ωB97M-V//ωB97X-D3(BJ) run on gaseous Mo(OEt), name: ethoxomolybdenum finished: ground state multiplicity M = 6
r²SCAN on r²SCAN+rVV10 geometries run on organosilicate glass (SiCOH) with two methyl groups to three Si (modelled as Si27C18O45H54), one CO molecule, at one cell's lowest site, centred 2.51 Å from the nearest atom of the undisturbed glass, closest contact O to H 2.55 Å (remark: not checked against measurements; the glass is a bond-switching model) finished: solution energy (relative to the free gas, negative if bound) = 0.00 eV
binary-encounter-Bethe (BEB) theory on Hartree-Fock orbitals with an ωB97M-V threshold run on gaseous IrCp(C2Me2)(CO), name: (2-butyne)(carbonyl)(cyclopentadienyl)iridium (remark: not checked against measurements; Hartree-Fock's electronic state may differ from DFT's) finished: ionization rate constant K_iz for Maxwellian electrons at T_e = 2 eV = 1.3e-15 m³/s, ionization rate constant K_iz for Maxwellian electrons at T_e = 3 eV = 8e-15 m³/s, ionization rate constant K_iz for Maxwellian electrons at T_e = 5 eV = 4.3e-14 m³/s, ionization rate constant K_iz for Maxwellian electrons at T_e = 10 eV = 2e-13 m³/s
B2GP-PLYP-D3(BJ)//ωB97X-D3(BJ) run on gas-phase dissociative electron attachment e⁻ + PH2(OMe) → PH(OMe) + H⁻ (remark: not checked against measurements) finished: E_th (thermochemical, 0 K) = 2.69 eV
GGA-PBEsol run on a 6-atom Ni cluster on bare GaN(10-10), unreacted with the surface (remark: the same calculation in r2SCAN+rVV10 missed its lab check; the program warned about an electronic state; the flat form isn't level) finished: energy of the heaped or upright form less the flat-lying form = 0.24 eV
HSE06 on r²SCAN geometries run on In-Ga-Zn oxide (amorphous, 10:1:1 metal atomic ratio), O atom (bonded to 4 In at 2.15 to 2.24 Å), defect-free, quenched sample 3 (remark: such values missed their lab check; a learned potential made the glass) finished: ¹⁷O C_Q = 2.61 MHz
HSE06 hybrid DFT run on an O vacancy with added N near the interface of amorphous Al2O3 on amorphous InGa3Zn2O8, 0.7 Å into the amorphous Al2O3 from interface 1 (remark: one site in one model; includes a wider rearrangement of the stack; this method missed its lab check) finished: E(+2/+1) − E_V, with E_V of amorphous InGa₃Zn₂O₈ = 1.05 eV
r²SCAN+rVV10 run on dried amorphous SiO2, with strained, exposed Si and 1.4 free OH per nm², C atom (bonded to 2 C and N) of intact adsorbed aniline, coverage 0.69 per nm² (remark: one small patch, and a learned potential made the glass; the surface is metastable, as it has a lower form) finished: bonded C–C distance = 1.39 Å, internuclear distance of the carbon-nitrogen bond = 1.47 Å, height above the topmost non-hydrogen atom of the adsorbate-free surface = 0.3 Å
rev-vdW-DF2 run on reaction Ti(N(CH3)2)2(NH2)Cl2* → Ti(N(CH3)2)2(NH2)Cl* + Cl* on N/Ti-terminated TiN(100) finished: Ti–Cl distance in the transition state, breaking bond = 3.68 Å, modulus of the imaginary harmonic frequency of the transition structure on a rigid slab = 45 1/cm, net charge on the adsorbate at the saddle point (Bader partitioning) = -1.07 e, ZPE correction to the forward barrier = -0.01 eV
r2SCAN meta-GGA run on Ru₂Al₃ (space group I4/mmm), exchange of a host Al atom with a neighboring Al vacancy, 2.77 Å jump with fractional vector 0, 0, -0.19, from the 2a Al site to the 4e Al site (remark: not checked against measurements) finished: activation barrier for the jump = 2.07 eV, reverse migration barrier = 0.71 eV
ωB97M-V//ωB97X-D3(BJ) run on the gas-phase dissociation Ti(vinyl)Cl3⁺ (rearranged) → TiCl3⁺ + C2H3 (remark: not checked against measurements; unsure, as CCSD(T) disagrees) finished: dissociation energy at 0 K = 2.80 eV
r²SCAN on r²SCAN+rVV10 geometries run on bare, unpassivated (110) RuAl, Cl atom (bonded to Nb) of intact adsorbed NbCl5, coverage 1.00 per nm² (remark: at best metastable, as a reacted form is lower; a charge-transfer final state, so the main line may lie higher) finished: Bader charge on Cl in the core-hole state, including the charge of the hole = 0.02 e, adsorbate's uptake of Bader electrons in response to core ionisation (overstates the charge transfer) = 0.92
r2SCAN meta-GGA run on 3C-silicon carbide (space group F4̄3m), Mn_Si defect, in its lowest form at each charge (remark: not checked against measurements) finished: (1−/0) defect level above the top of the valence band = 1.51 eV, pressure dependence of the (0/-1) level above E_V, d(E_T − E_V)/dP = 11 meV/GPa, pressure coefficient of the (0/-1) transition level relative to the conduction band, as depth below the CBM = -14 meV/GPa
HSE06 (partly with r²SCAN force constants) + T-matrix and Boltzmann transport run on α-Al2O3 (space group R-3c), Cl on O's site, charge +1, no free-carrier scattering, 1e20 defects/cm³, averaged over directions (remark: the same calculation in r2SCAN missed its lab check on dopants that give free carriers; the defect's scattering is probably a little low) finished: phonon thermal conductivity at room temperature with defect-induced force-constant changes but no mass difference = 33.2 W/m-K
r2SCAN meta-GGA run on hexagonal tungsten carbide, r2SCAN structure finished: G/A (ballistic) across (0001) = 0.224 ×10¹⁵ S/m², G/A (ballistic) across (101̄0) = 0.269 ×10¹⁵ S/m², G/A (ballistic) across (112̄0) = 0.269 ×10¹⁵ S/m², G/A (ballistic) across (101̄1) = 0.271 ×10¹⁵ S/m²
TASK on r²SCAN geometries run on GaN:Ge (P63mc, [Ge] = 1.2×10²¹ cm⁻³, 2.78% of N sites), periodic array of neutral dopants, at the undoped r2SCAN lattice, no spin-orbit coupling (remark: not checked against measurements) finished: band velocity relative to the undoped band's (corrected for the array's band folding, valence band, at the level that one hole per dopant would reach) = 0.96, spectral weight remaining in the unfolded VB where the Fermi level would lie for one hole per dopant = 69 %, share of the band on Ge (valence band, at the level that one hole per dopant would reach) = 0.4 %, share of the band on the replaced atom before doping (valence band, at the level that one hole per dopant would reach) = 2.1 %
r²SCAN+rVV10 run on Pd3 cluster on H-terminated Si(111) (one H per top Si atom), lowest form found, including any reaction with the surface (remark: it reacts with the surface, and a lower structure may well be missing) finished: shortest Pd-Pd distance in the cluster = 2.78 Å, d_min to surface H = 1.85 Å, cluster net spin magnetic moment from Hirshfeld analysis = 0.0 μ_B, adhesion energy of the cluster to the support, without cluster relaxation energy (positive = attractive) = 8.05 eV
HSE06 hybrid DFT run on an O vacancy with added N near the interface of amorphous SiO2 on amorphous InGaZnO4, 6.4 Å into the amorphous InGaZnO4 from interface 1 (remark: one site in one model; a nearby site is lower; a lower state of another sort isn't counted; a lower structure may be missing; not checked against measurements) finished: N binding energy at fixed charge state q = +2 (free-atom reference, positive = bound) = 3.20 eV, N binding energy with E_F at the conduction band edge of a-InGaZnO₄ (free-atom reference, positive = bound) = 4.76 eV
r2SCAN meta-GGA run on a-InGaZnO₄ obtained at a quenching rate of 3 K ps⁻¹, Ga atom (bonded to 4 O at 1.81 to 1.90 Å), defect-free, quenched sample 3 (remark: such values missed their lab check; a learned potential made the glass) finished: ⁷¹Ga quadrupole coupling constant (C_Q) = 16.7 MHz, EFG tensor asymmetry = 0.05
r²SCAN+rVV10//rev-vdW-DF2 run on the reaction Al(C2H5)Cl* → AlCl* + C2H5* on Al-terminated θ-CuAl2(001) (remark: this method puts whole depositions too far uphill) finished: ΔE_r (each adsorbed species calculated separately) = 0.39 eV
RPBE//r²SCAN+rVV10 run on (110) surface of molybdenum carrying 0.9 Cl per nm² on the terrace, etch step *MoCl + *Cl → MoCl2(g) (the Mo is an adatom, and takes Cl from the terrace), 1.12 nm² cell (remark: not checked against measurements; the initial surface has a lower form; the open-shell product is less sure) finished: ΔE to the separated products = 4.14 eV
B3LYP-D4/C-PCM with no outer waters run on CrCl₂(OH)₃(H₂O)²⁻ ion in water solution, octahedral, quartet finished: oxygen–hydrogen bond length for the most positive hydrogen = 0.973 Å, E_ZPE = 169.9 kJ mol⁻¹, CN(Cr) = 6
transition-state theory on rev-vdW-DF2//r²SCAN+rVV10 run on amorphous HfO₂ with 6.7×10¹⁴ OH/cm², reaction O-H* + Hf(OtBu)4 → O-Hf(OtBu)3* + tBuOH (Hf(OtBu)4 = tetrakis(tert-butoxo)hafnium) at a full inhibitor layer of trimethoxy(propyl)silane (bound by Si(nPr)(OMe)3 + H* → SiC5H13O2* + CH4O; 2.5 per nm²), less one molecule per cell,, 1.19 nm² cell, gas at 10 Pa (remark: not checked against measurements; crowded by its periodic images; from a constrained structure, not a true saddle; one patch of a glass that a learned potential made; the top may be a constrained point on the way into the layer; with estimated vibrations) finished: log10 of the site-normalized net reaction rate in s⁻¹ at 150 °C, with competing channels neglected = -11.9, log10 of the site-normalized net reaction rate in s⁻¹ at 250 °C, with competing channels neglected = -11.2, log10 of the site-normalized net reaction rate in s⁻¹ at 350 °C, with competing channels neglected = -10.7
GGA-PBEsol run on wurtzite aluminum nitride, C_N defect, neutral, 1 unpaired electron (remark: from a small supercell, whose images affect the defect strongly; rough, as a distortion around the defect is nearly unstable; the force constants are rough; sensitive to a small gap between the defect's levels) finished: smallest eigenvalue of the on-site force-constant matrix of C = 13.4 eV/Å², intermediate principal on-site spring constant k_mid of carbon = 18.1 eV/Å², maximum principal value of the onsite force-constant tensor Φ_ii of the carbon atom = 22.6 eV/Å²